Task: estimate the PBEsol on r2SCAN geometries result for interstitial Ni in Ti2N (space group P42/mnm) (remark: not checked against measurements).
Answer: solution energy (against bulk Ni) 2.44 eV

Q: What does ωB97M-V/SMD//B3LYP-D4 give for the second transition state in the aqueous cleavage of the Si-O bond of SiH(OH)2-OSiH3 (a cluster model of hydrogen silsesquioxane) by water (helped by H3PO4) (3 further explicit waters, etchant at 1 mol/L, associative path; at this point: H transfer)?
A: The Si-O Wiberg bond order (bond to the leaving group) is 0.49, the intrinsic atomic orbital charge on the central Si is 1.62 e and the intrinsic atomic orbital charge on the leaving O is -1.00 e.

Task: estimate the HSE06+D3(BJ)//r2SCAN+rVV10 result for Al_6 cluster supported on a WSe2 monolayer (lowest-lying isomer found, unreacted with the support) (remark: the same calculation in r2SCAN+rVV10 missed its lab check; the program warned about an electronic state).
Answer: binding energy per atom against isolated adatoms (positive if bound) 1.17 eV

Q: What does HSE06 give for interstitial Co in wurtzite BeO (space group P63mc) (remark: a lower state may be missing; less sure for a partly filled d or f shell; a charge may not be stable; the host's gap may be too narrow; this method missed its lab check)?
A: The transition level above valence band (-1/-2) is 8.62 eV, the transition level below conduction band (-1/-2) is 0.94 eV, the transition level above valence band (-2/-3) is 8.85 eV and the transition level below conduction band (-2/-3) is 0.72 eV.

Task: estimate the r2SCAN result for sulfur at the Σ3 (112)[1-10] symmetric tilt grain boundary in fcc iridium (areal solute density 1/0.72 nm⁻²) (remark: this method missed its lab check).
Answer: segregation energy from a substitutional site in bulk Ir (negative if bound) (most stable site) -1.17 eV

Task: estimate the optB88-vdW//rev-vdW-DF2 result for the CH2CCH2* → CH2CCH* + H* step on the Si-terminated RhSi(011) slab (MnP prototype, axes b < a < c) (remark: not checked against measurements).
Answer: reaction energy (each species adsorbed separately) 0.42 eV

Task: estimate the PBEsol result for In,Ta-codoped polar orthorhombic ZrO2 (Pca2₁) with 3.12% In and 3.12% Ta on the cation sites (zero stress, single Zr30InTaO64 SQS, lowest-energy unconstrained switching path found, 32 f.u. reversed) (remark: not checked against measurements).
Answer: switching barrier 37.0 meV per formula unit

Q: What does r2SCAN on HSE06 geometries give for Sc_Si in α-quartz silica (space group P3_221) (charge +1, spin 1, about C1 symmetry, nucleus: O with 2 Si at 1.61 Å, 2.57 Å from the atom with the most spin) (remark: a lower, rearranged state exists)?
A: The quadrupole coupling eQVzz/h of ¹⁷O is -5.06 MHz and the net spin on the atom (in its Voronoi cell) is 0.035 electrons.